DFT results

HSE06 predicts that Sn2PtTe6 (P-3m1, trigonal) (-1.2% isotropic strain within the (10-10) plane) has a computed band gap of 0.0 eV.

r²SCAN+rVV10 predicts that PbSiGe2 (Amm2) has a computed band gap of 0.0 eV.

HSE06 gives Zr4Pt2NiPd (P1, triclinic) a computed band gap of 0.0 eV.

LDA+SOC predicts that PuPd2Si2 (I4/mmm) (+1.6% biaxial strain in the (110) plane) has a computed band gap of 0.0 eV.

rVV10 gives KAlTe2 (P42/m, tetragonal) (-3% isotropic strain within the (001) plane) a computed band gap of 1.6 eV.

GW (G₀W₀@PBEsol) predicts that C2Cl4N3P (Cmcm) (at 1.5 GPa) has a computed band gap of 5.7 eV.

rev-vdW-DF2 predicts that Ga2SeS (P-6m2, hexagonal) has a computed band gap of 1.0 eV.

HSE06 predicts that triiron boride (Fe3B) (Pnma, orthorhombic) (-1% isotropic strain within the (010) plane) has a computed band gap of 0.0 eV.